First-principles data

amorphous ternary oxide containing gallium and zinc in a mole ratio of 2 to 1, O atom (bonded to 2 Ga and 1 Zn; 2.85 Å from the defect) at an O vacancy holding one H (charge +1; as H on metal; the missing O was bonded to 3 Ga; nearest metals Ga at 1.8 Å, Ga at 1.9 Å, Ga at 2.8 Å, Ga at 3.5 Å and Ga at 3.7 Å) by LAK on r2SCAN geometries (remark: such values missed their lab check; a learned potential made the glass; includes a lasting rearrangement of the glass) -> oxygen-17 quadrupolar coupling C_Q 5.49 MHz
the gas-phase ligand exchange V(N(CH3)2)4 + Si2H6 → VH(N(CH3)2)3 + CH3N(CH3)SiH2SiH3 by ωB97M-V//ωB97X-D3(BJ) (remark: not checked against measurements) -> ΔH of reaction at 298 K 52.5 kJ/mol, ΔG of reaction at 100 °C and 1 bar 36.3 kJ/mol, ΔG of reaction at 200 °C and 1 bar 31.9 kJ/mol, ΔG of reaction at 300 °C and 1 bar 27.6 kJ/mol, ΔG of reaction at 400 °C and 1 bar 23.3 kJ/mol
Ga vacancy with added 3 H near the interface of SiO2 on the polar faces of GaN, 3.3 Å from the SiO2/Ga-face GaN(0001) interface (interface 1), on the GaN side by HSE06 hybrid DFT (remark: one site in one model; the defect moves or rebonds away from this site; not checked against measurements) -> binding energy relative to 3 free H atoms (positive if bound), Fermi level at the VBM of GaN 11.97 eV
pristine InAs(110), C atom (in CH3; bonded to 3 H, and to In of the surface) of the adsorbed product of the step InMe3 → InMe2* + Me*, θ = 0.64 nm⁻² by PBEsol ΔSCF on r2SCAN+rVV10 geometries (remark: its lab check passed, but had no case like this; the product may have lower forms) -> binding energy Eb of the carbon 1s level with respect to the vacuum level of the surface without adsorbates (calibrated to one measured line) 287.87 eV
CHOH on Mo(321) with 5.4 preadsorbed I atoms per nm², slab area 1.11 × 10⁻¹⁴ cm² per cell by rev-vdW-DF2 -> shortest interfacial C–Mo bond, adsorbate C to surface Mo 2.12 Å, shortest interfacial O–Mo bond, adsorbate O to surface Mo 2.20 Å, carbon–hydrogen bond length in the adsorbate 1.10 Å, carbon–oxygen bond length in the adsorbate 1.60 Å, oxygen–hydrogen bond length in the adsorbate 0.98 Å
rutile tin dioxide [P42/mnm, no. 136], Al dopant on a Sn site neighboring a N dopant on an O site, charge -1, spin 1/2, about C2v symmetry, nucleus: Sn with 5 O at 2.07 to 2.09 Å and 1 N at 2.11 Å, 2.11 Å from the atom with the most spin, mean of 2 alike by r2SCAN on HSE06 geometries -> atomic spin population (Voronoi partitioning) -0.006 electrons
α-AlF3(01-12) at its sixfold site, reaction Al* + 3 F* + 3 iPrOH(g) → Al vacancy + Al(OiPr)3(g) + 3 HF(g) at a top Al atom (originally bonded to 6 F), 1.92 nm² cell by HSE06-D3(BJ)//r2SCAN+rVV10 (remark: r2SCAN+rVV10 missed its lab check on which materials etch) -> overall reaction energy per atom removed 6.69 eV
Mg_2 adsorbed on TMS-functionalized α-cristobalite SiO2(101) (2.4 O-TMS and 2.4 OH groups per nm²), most stable configuration found, no reaction with the surface by GGA-PBEsol (remark: the same calculation in r2SCAN+rVV10 missed its lab check; an atom lies within the surface; includes the cost of raising sunken adatoms to the surface) -> island binding energy per atom with respect to well-separated adatoms (> 0 if bound) 0.06 eV, E_(N−1) + E1 − EN (adsorbed clusters and isolated adatom) 0.12 eV
diffusion of the interstitial N along the coincidence interface of C54 TiSi2(001) with bcc Ta(110), matched at 6:15 surface cells, rotated by 10.7°, Ta strained by 1.6% and 0.2%, with a the shortest axis and c the longest by r2SCAN meta-GGA (remark: this method missed its lab check; an idealized interface; the defect probably lies lower away from the interface) -> migration energy barrier in the [110] direction 1.86 eV, Ea for in-plane migration perpendicular to [110] 1.86 eV, lowest-direction migration energy relative to bulk 0.93 eV, migration barrier in the easiest direction minus the bulk's, plus the segregation energy -2.39 eV
polar orthorhombic hafnium oxide [Pca21, no. 29], C dopant on an O site, O site, CN = 4 (Hf), d_avg = 2.18 Å, M = 0 μB (q = +4), 1 μB (q = +3), metastable at q = +4 by HSE06 hybrid DFT (remark: it has rearranged away from the named sites) -> ε(4+/3+) − Ev 2.42 eV, Ec − ε(4+/3+) 3.67 eV
gaseous SF3Br, name: bromotrifluorosulfur by ωB97M-V//ωB97X-D3(BJ) -> Br 4p character of the added electron's orbital in the geometry-optimised anion 66 %, S 3p character of the added electron's orbital in the geometry-optimised anion 25 %, F 2p character of the added electron's orbital in the geometry-optimised anion 5 %
reaction Al(acac)(CH3)2* → Al(acac)(CH3)* + CH3* on Al/Cu-terminated η2-CuAl(001) (axes b < c < a), acac: acetylacetonate by rev-vdW-DF2 (remark: this method puts whole depositions too far uphill) -> reaction energy relative to isolated adsorbed species, without coadsorbate interactions -0.51 eV
the reaction RuO3(OH)* → RuO4* + H* on Ru(10-11) by harmonic transition-state theory on r2SCAN+rVV10//rev-vdW-DF2 (remark: the same calculation in rev-vdW-DF2 missed its lab check on barriers; the barrier may be far too high, as the path may not begin at the reactant's lowest pose) -> log10 of the reverse rate constant in s⁻¹ at 300 °C, per site at unit coverages 0.4
Cl-terminated Si(001)-(2×1), band of the Ge-Si stretch of Si bonded to three Cl and Ge (mixed with the symmetric Si-Cl stretch of Cl bonded to Si; skeletal bend at Si bonded to three Cl and Ge; one mode per cell) at the reacting site after the step SiCl2(g) + Cl* → SiCl3* (at a surface Ge atom next to Ge), computational cell 2.4 nm² in area by GGA-PBEsol (remark: the product may have lower forms) -> harmonic normal-mode frequency 314 cm^-1
wurtzite GaN [P63mc], S on N's site next to a vacancy of Ga, charge +1, spin 3/2, about C3v symmetry, nucleus: S with 3 Ga at 2.29 Å, part of the defect, 3.04 Å from the atom with the most spin by r2SCAN on HSE06 geometries (remark: the ground state is unsure; the isotropic part lacks core polarization) -> isotropic hyperfine parameter a for ³³S 28.0 MHz, ³³S anisotropic hf interaction constant b (A_parallel = a_iso + 2b) 2.33 MHz
AlN (aluminum nitride), Fe dopant on an Al site, charge -1, spin 2, about Cs symmetry, nucleus: Fe with 4 N at 2.02 to 2.08 Å, part of the defect and with the most spin by r2SCAN on HSE06 geometries -> atomic spin population (Voronoi partitioning) 3.521 electrons